Q: What does PET-OMat-S (machine-learned potential) give for a freestanding sheet of MoSTe?
A: The lowest ω<sub>opt</sub>(Γ) (< 0 if imaginary) is 157.2 cm⁻¹.

Task: estimate the DFT (PBEsol) result for wurtzite CuCl (P6<sub>3</sub>mc, #186) (+1.5% (0001) biaxial strain) (remark: doubtful).
Answer: lowest ω<sub>opt</sub>(Γ) (< 0 if imaginary) 23.95 cm⁻¹

Task: estimate the DFT (PBEsol) result for SiGe (Pmna).
Answer: lowest ω<sub>opt</sub>(Γ) (< 0 if imaginary) 70.36 cm⁻¹

Task: estimate the DFT (PBE) result for YAuO<sub>2</sub> (P6<sub>3</sub>/mmc, #194).
Answer: lowest ω<sub>opt</sub>(Γ) (< 0 if imaginary) 29.27 cm⁻¹, average high-frequency dielectric constant 5.425, static refractive index n(0) averaged over directions 2.329 and Δn (n<sub>e</sub> − n<sub>o</sub>) -0.086

Task: estimate the rigid-ion Morse (force field) result for MgGeO<sub>3</sub> (C2/m, #12).
Answer: lowest ω<sub>opt</sub>(Γ) (< 0 if imaginary) 112.7 cm⁻¹

Task: estimate the DFT (PBEsol) result for NiSb2 (Pnnm).
Answer: lowest ω<sub>opt</sub>(Γ) (< 0 if imaginary) 87.00 cm⁻¹

Q: What does MACE-MPA-0 (machine-learned potential) give for Nb<sub>5</sub>P<sub>6</sub> (P6<sub>3</sub>/mcm, #193)?
A: The lowest ω<sub>opt</sub>(Γ) (< 0 if imaginary) is 40.99 cm⁻¹.

Q: What does DFT (PBEsol) give for CdZnTe2 (P3m1)?
A: The lowest ω<sub>opt</sub>(Γ) (< 0 if imaginary) is 30.79 cm⁻¹.

Q: What does SevenNet-0 (machine-learned potential) give for InAgO (F-43m, #216) (with the lattice vectors of NaAgO)?
A: The lowest ω<sub>opt</sub>(Γ) (< 0 if imaginary) is 153.7 cm⁻¹.

Task: estimate the PET-OMat-S (machine-learned potential) result for Hf3Si3N8 (R3).
Answer: lowest ω<sub>opt</sub>(Γ) (< 0 if imaginary) 86.80 cm⁻¹

Task: estimate the DFT (PBEsol) result for MgBeO<sub>2</sub> (P3m1, #156) (ε = +1.5% along [1-100], all other strain components zero).
Answer: lowest ω<sub>opt</sub>(Γ) (< 0 if imaginary) 211.0 cm⁻¹, average high-frequency dielectric constant 3.132 and static refractive index n(0) averaged over directions 1.770

Task: estimate the MACE-MPA-0 (machine-learned potential) result for PtCoSi4 (R-3m).
Answer: lowest ω<sub>opt</sub>(Γ) (< 0 if imaginary) 77.42 cm⁻¹

Task: estimate the SevenNet-0 (machine-learned potential) result for Mg<sub>2</sub>ZrGeO<sub>6</sub> (R3, #146).
Answer: lowest ω<sub>opt</sub>(Γ) (< 0 if imaginary) 156.8 cm⁻¹

Task: estimate the PET-OMat-S (machine-learned potential) result for MoWO<sub>5</sub> (I4mm, #107).
Answer: lowest ω<sub>opt</sub>(Γ) (< 0 if imaginary) -36.25 cm⁻¹

Task: estimate the PBE+D3(BJ) result for InS (P63/mmc).
Answer: lowest ω<sub>opt</sub>(Γ) (< 0 if imaginary) 24.90 cm⁻¹

Task: estimate the DFT (PBEsol) result for SiGe<sub>3</sub> (P-6m2, #187) (ε = +2% along [1-100], all other strain components zero).
Answer: lowest ω<sub>opt</sub>(Γ) (< 0 if imaginary) 48.49 cm⁻¹

Task: estimate the DFT-LDA result for Al<sub>2</sub>CoCu (P4/mmm, #123).
Answer: lowest ω<sub>opt</sub>(Γ) (< 0 if imaginary) 168.4 cm⁻¹

Task: estimate the rev-vdW-DF2 result for orthorhombic SiSe<sub>2</sub> (+1.5% biaxial (001) strain at constant perpendicular cell length).
Answer: lowest ω<sub>opt</sub>(Γ) (< 0 if imaginary) 48.60 cm⁻¹

Q: What does MACE-MPA-0 (machine-learned potential) give for Te<sub>2</sub>PbO<sub>6</sub> (P2<sub>1</sub>/c, #14) (remark: doubtful: it relaxed to a cell whose proportions differ from the given one's by over 8%)?
A: The lowest ω<sub>opt</sub>(Γ) (< 0 if imaginary) is 38.46 cm⁻¹.

Task: estimate the SevenNet-l3i5 (machine-learned potential) result for WIrCoNi (Pmmm, #47).
Answer: lowest ω<sub>opt</sub>(Γ) (< 0 if imaginary) 79.15 cm⁻¹

Q: What does SevenNet-l3i5 (machine-learned potential) give for WGeSi (I4mm, #107) (+1.5% (001) biaxial strain)?
A: The lowest ω<sub>opt</sub>(Γ) (< 0 if imaginary) is 144.5 cm⁻¹.

Task: estimate the RPBE result for K<sub>2</sub>CuBiBr<sub>6</sub> (Fm-3m, #225) (at 4 gigapascals).
Answer: lowest ω<sub>opt</sub>(Γ) (< 0 if imaginary) -53.16 cm⁻¹

Task: estimate the GFN1-xTB (tight binding) result for Ga4SbP3As2 (Cm).
Answer: lowest ω<sub>opt</sub>(Γ) (< 0 if imaginary) 29.40 cm⁻¹

Q: What does PET-OMat-S (machine-learned potential) give for MnFeCoNi<sub>5</sub> (Pmm2, #25)?
A: The lowest ω<sub>opt</sub>(Γ) (< 0 if imaginary) is 151.7 cm⁻¹.